We ran r2SCAN+D3(BJ)-ATM on the (100) facet of monoclinic SnRbCl3 [P21/m] (16.5 Å thick layer) and found that its conduction band minimum below the vacuum level is 2.56 eV.
We ran hybrid DFT (HSE06) on the (110) facet of monoclinic CuKH2 [C2/m] (4.2 Å thick layer) and found that its conduction band minimum below the vacuum level is 1.41 eV.
We ran hybrid DFT (HSE06) on the (11-20) facet of rhombohedral ZnYAsO [R-3m] (5.9 Å thick layer) and found that its conduction band minimum below the vacuum level is 2.79 eV.
When the (001) surface of rock-salt NaCl [Fm-3m] (11.2 Å film) is calculated with MS2, the conduction band minimum below the vacuum level is 1.20 eV. In the lab, NaCl (Fm-3m) shows an electron affinity of 0.5 eV (single crystal, from Ag vacuum threshold minus Ag contact barrier, internal photoemission threshold).
When a (11-20)-oriented film of RuRbF6 (about 8 Å thick, with bromine in place of the outermost fluorine) is calculated with DFT-PBEsol, the conduction band minimum below the vacuum level is 6.10 eV.
We ran SG4 on the (11-20) facet of trigonal GaRaAs [P3m1] (10.9 Å thick layer) and found that its conduction band minimum below the vacuum level is 2.78 eV.
When the (11-20) surface of Zn2In2O5 [R3m] (6.9 Å film) is calculated with r2SCAN+D3(BJ)-ATM, the conduction band minimum below the vacuum level is 4.57 eV.
When a sheet of SnPtS3Se [Cm] (3 layers) is calculated with HSE06+D3(BJ) (remark: doubtful), the conduction band minimum below the vacuum level is 4.88 eV.
When the (001) facet of chlorargyrite (AgCl) (10.9 Å thick layer) is calculated with DFT (LDA), the conduction band minimum below the vacuum level is 5.02 eV. Experiment gives AgCl (Fm-3m) an electron affinity of 3 eV.
When the (100) facet of tetragonal Al4GaP2As3 [I-4m2] (5.9 Å thick layer) is calculated with DFT (r2SCAN), the conduction band minimum below the vacuum level is 5.00 eV.
When the (110) facet of orthorhombic HgAg2GeS2Se2 [Fmm2] (11.5 Å thick layer) is calculated with optPBE-vdW, the conduction band minimum below the vacuum level is 5.26 eV.
When the (010) facet of monoclinic Zn3CdS3Se [Cm] (7.8 Å thick layer) is calculated with DFT (r2SCAN), the conduction band minimum below the vacuum level is 3.57 eV.
When the (010) facet of monoclinic NaO2Br [P21/c] (17.0 Å thick layer) is calculated with MS-PBEl, the conduction band minimum below the vacuum level is 1.91 eV.
We ran HSE03 on the (110) facet of wolframite-type TaScO4 [P2/c] (11.0 Å thick layer) and found that its conduction band minimum below the vacuum level is 2.67 eV.
When an isolated sheet of monoclinic SnGeSb4Te8 [Pm] (layer number N = 1) is calculated with PBEsol+D3 (remark: doubtful), the conduction band minimum below the vacuum level is 5.00 eV.
We ran DFT (r2SCAN) on the (0001) facet of hexagonal Mo3RbSe3 [P63/m] (4.5 Å thick layer) and found that its conduction band minimum below the vacuum level is 4.15 eV.
When an isolated sheet of P is calculated with hybrid DFT (HSE06), the conduction band minimum below the vacuum level is 3.87 eV.
We ran SCAN+rVV10 on the (101) facet of tetragonal Rb2TeCl2Br4 [I4/m] (12.2 Å thick layer) and found that its conduction band minimum below the vacuum level is 3.90 eV.
We ran hybrid DFT (HSE06) on an I-for-Se substitution in a sheet of Ga2SeS (on 1 of 8 sublattice sites) (remark: doubtful) and found that its conduction band minimum below the vacuum level is 3.93 eV.
When the (110) facet of orthorhombic TiHfSe4 [Imma] (10.3 Å thick layer) is calculated with DFT (r2SCAN), the conduction band minimum below the vacuum level is 5.27 eV.
We ran HISS on the (010) facet of monoclinic CuAgGeSe3 [Cc] (6.0 Å thick layer) and found that its conduction band minimum below the vacuum level is 5.55 eV.
We ran HISS on the (001) facet of monoclinic GeO2 [P21/c] (9.6 Å thick layer) and found that its conduction band minimum below the vacuum level is 4.49 eV.
We ran hybrid DFT (HSE06) on the (100) surface of Cd5S3SeTe [Imm2] (8.5 Å film) and found that its conduction band minimum below the vacuum level is 3.95 eV.
When an isolated sheet of triclinic CoAuF6 [P-1] (layer number N = 1) is calculated with hybrid DFT (HSE06), the conduction band minimum below the vacuum level is 6.87 eV.
We ran DFT-PBEsol on the (100) surface of MgZnSe2 [Pmn21] (8.2 Å film) and found that its conduction band minimum below the vacuum level is 3.68 eV.
When the (11-20) surface of In2Al2PAs3 [P3m1] (4.1 Å film) is calculated with DFT (r2SCAN), the conduction band minimum below the vacuum level is 3.55 eV.
When a (100) film of BaMgAsF (about 11 Å thick (on the ordered crystal's own axes), with Bi for the outermost As) is calculated with HISS, the conduction band minimum below the vacuum level is 2.57 eV.
We ran DFT-PBEsol on the (010) facet of monoclinic InHg2CuSe4 [Cm] (10.5 Å thick layer) and found that its conduction band minimum below the vacuum level is 4.58 eV.
We ran DFT (LDA) on the (100) facet of tetragonal Sr2Ca2SbBiO [I4mm] (4.8 Å thick layer) and found that its conduction band minimum below the vacuum level is 1.77 eV.
When the (100) facet of tetragonal Hg5SeTe4 [I-4] (10.2 Å thick layer) is calculated with DFT (r2SCAN), the conduction band minimum below the vacuum level is 3.99 eV.
We ran HISS on the (010) facet of monoclinic Ca5As4P4 [C2/m] (12.1 Å thick layer) and found that its conduction band minimum below the vacuum level is 2.02 eV.
We ran HLE16 on the (001) facet of ferropseudobrookite (Ti2FeO5) (5.0 Å thick layer) and found that its conduction band minimum below the vacuum level is 5.44 eV.